With rVV10, we obtain for a (100)-oriented surface of NiPtSi$_{2}$ (Pmn2$_{1}$) (film thickness 3.5 Å) (remark: doubtful) a density of states within about 0.2 eV of the Fermi level of 0.628 states/eV per atom. Calculations on a (100)-oriented surface of GePdPtSi (Pmn2$_{1}$) (film thickness 5.4 Å) with PBEsol yield a density of states within about 0.2 eV of the Fermi level of 0.436 states/eV per atom. Calculations on a (11-20) film of Ta2BP (about 8 Å thick (on the ordered crystal's own axes), with Al for the outermost B) with WC yield a density of states within about 0.2 eV of the Fermi level of 0.621 states/eV per atom. With PBE, we obtain for the (0001) surface of Ti (P6/mmm) (3.7 Å film) a density of states within about 0.2 eV of the Fermi level of 2.000 states/eV per atom.